First-principles data

r2SCAN gives Sr4As2HBr (No. 166) a lowest Γ-point phonon frequency excluding acoustic modes (imaginary reported as negative) of 38.33 cm⁻¹, a direction-averaged optical dielectric constant of 5.478 and a long-wavelength refractive index n_∞ averaged over polarisation directions of 2.341.
SOGGA11 gives WSe3 (No. 221) (+1.6% (001) biaxial strain) (remark: doubtful) a lowest Γ-point phonon frequency excluding acoustic modes (imaginary reported as negative) of -66.44 cm⁻¹.
PBEsol predicts that epsilon1-Cu3Ge (No. 59) (uniaxial [001] strain of -0.5%) has a lowest Γ-point phonon frequency excluding acoustic modes (imaginary reported as negative) of 106.8 cm⁻¹.
PBEsol predicts that Sn2Ge3SiN8 (No. 160) has a lowest Γ-point phonon frequency excluding acoustic modes (imaginary reported as negative) of 115.8 cm⁻¹, a direction-averaged optical dielectric constant of 7.201, an average κ_L at 300 K of 14.95 W/(m K), a lattice contribution to the thermal conductivity normal to the c axis at 300 K of 14.48 W/(m K), a Tr(κ_L)/3 at 300 K with zero isotopic mass variance of 15.38 W/(m K) and a long-wavelength refractive index n_∞ averaged over polarisation directions of 2.683.